Task: estimate the ωB97M-V//ωB97X-D3(BJ) result for the gas-phase dissociation ZrCpCl2 → ZrCl2 + Cp (remark: not checked against measurements).
Answer: bond dissociation energy D_0 4.80 eV

Task: estimate the B2GP-PLYP-D3(BJ)//ωB97X-D3(BJ) result for the gas-phase dissociation SiF(NMe2) → SiF + NMe2 (remark: not checked against measurements).
Answer: bond dissociation energy D_0 4.18 eV

Task: estimate the B2GP-PLYP-D3(BJ)//ωB97X-D3(BJ) result for the gas-phase dissociation Ga(MeCp) → Ga + MeCp (remark: not checked against measurements).
Answer: bond dissociation energy D_0 3.64 eV

Q: What does ωB97M-V//ωB97X-D3(BJ) give for the unimolecular gas-phase decomposition of RuCl₂(CO)₄ to RuCl₂(CO)₃ + CO (remark: not checked against measurements)?
A: The bond dissociation energy D_0 is 1.20 eV.

Task: estimate the PBE0-D3(BJ)//ωB97X-D3(BJ) result for the gas-phase dissociation TiF4(OH2) → TiF3(OH2) + F (remark: not checked against measurements).
Answer: bond dissociation energy D_0 5.35 eV

Q: What does CCSD(T)//ωB97X-D3(BJ) give for AlCl₂(NH₃) → AlCl(NH₃) + Cl (gas phase) (remark: not checked against measurements)?
A: The bond dissociation energy D_0 is 3.70 eV.

Q: What does r2SCAN-D4//ωB97X-D3(BJ) give for the gas-phase dissociation MoCl(PMe3) → Mo(PMe3) + Cl (remark: not checked against measurements; a ground state's spin is unsure)?
A: The bond dissociation energy D_0 is 5.02 eV.

Q: What does r2SCAN-D4//ωB97X-D3(BJ) give for SnH₂Cl₂ → SnHCl₂ + H (gas phase) (remark: not checked against measurements)?
A: The bond dissociation energy D_0 is 2.88 eV.

Q: What does PBE0-D3(BJ)//ωB97X-D3(BJ) give for IrCl(NH₂) → Ir(NH₂) + Cl (gas phase) (remark: not checked against measurements; a ground state's spin is unsure)?
A: The bond dissociation energy D_0 is 3.92 eV.

Q: What does B2GP-PLYP-D3(BJ)//ωB97X-D3(BJ) give for SeF₅ → SeF₄ + F (gas phase) (remark: not checked against measurements)?
A: The bond dissociation energy D_0 is 1.16 eV.

Q: What does PBE0-D3(BJ)//ωB97X-D3(BJ) give for the gas-phase dissociation CH2FCH=CH2 → allyl + F (parent molecule: 3-fluoropropene, allyl: allyl radical) (remark: not checked against measurements)?
A: The bond dissociation energy D_0 is 4.00 eV.

Q: What does PBE0-D3(BJ)//ωB97X-D3(BJ) give for the gas-phase dissociation ZrMe → Zr + CH3 (remark: not checked against measurements; a ground state's spin is unsure; an atom's spin-orbit lowering may be too small)?
A: The bond dissociation energy D_0 is 2.74 eV.

Q: What does PBE0-D3(BJ)//ωB97X-D3(BJ) give for the gas-phase dissociation SnH2(vinyl) → SnH2 + C2H3 (remark: not checked against measurements)?
A: The bond dissociation energy D_0 is 2.09 eV.

Task: estimate the CCSD(T)//ωB97X-D3(BJ) result for the unimolecular gas-phase decomposition of CH₃CO to CO + CH₃ (parent molecule: acetyl radical) (remark: not checked against measurements).
Answer: bond dissociation energy D_0 0.36 eV

Task: estimate the ωB97M-V//ωB97X-D3(BJ) result for the gas-phase dissociation nPrNH2 → nPr + NH2 (parent molecule: propylamine) (remark: not checked against measurements).
Answer: bond dissociation energy D_0 3.61 eV

Q: What does B2GP-PLYP-D3(BJ)//ωB97X-D3(BJ) give for the gas-phase dissociation PhOMe → C7H7O (SMILES [CH2]Oc1ccccc1) + H (parent molecule: anisole) (remark: not checked against measurements)?
A: The bond dissociation energy D_0 is 4.05 eV.

Task: estimate the PBE0-D3(BJ)//ωB97X-D3(BJ) result for GeI₃ → GeI₂ + I (gas phase) (remark: not checked against measurements).
Answer: bond dissociation energy D_0 1.21 eV

Q: What does ωB97M-V//ωB97X-D3(BJ) give for ZnHBr → ZnH + Br (gas phase) (remark: not checked against measurements)?
A: The bond dissociation energy D_0 is 4.01 eV.

Q: What does r2SCAN-D4//ωB97X-D3(BJ) give for the gas-phase dissociation AlMe2(NMe2) → AlMe2 + NMe2 (remark: not checked against measurements)?
A: The bond dissociation energy D_0 is 3.78 eV.

Task: estimate the PBE0-D3(BJ)//ωB97X-D3(BJ) result for the gas-phase dissociation Si(NEt2) → Si + NEt2 (remark: not checked against measurements).
Answer: bond dissociation energy D_0 3.81 eV

Task: estimate the PBE0-D3(BJ)//ωB97X-D3(BJ) result for MgI(OH) → Mg(OH) + I (gas phase) (remark: not checked against measurements).
Answer: bond dissociation energy D_0 3.39 eV

Task: estimate the ωB97M-V//ωB97X-D3(BJ) result for the unimolecular gas-phase decomposition of Mo(CO)₅ to Mo(CO)₄ + CO (remark: not checked against measurements).
Answer: bond dissociation energy D_0 1.50 eV

Task: estimate the PBE0-D3(BJ)//ωB97X-D3(BJ) result for the gas-phase dissociation ZnCl2(NMe3) → ZnCl2 + NMe3 (remark: not checked against measurements).
Answer: bond dissociation energy D_0 1.05 eV

Q: What does ωB97M-V//ωB97X-D3(BJ) give for the unimolecular gas-phase decomposition of NbO₂(OH) to NbO₂ + OH (remark: not checked against measurements)?
A: The bond dissociation energy D_0 is 5.02 eV.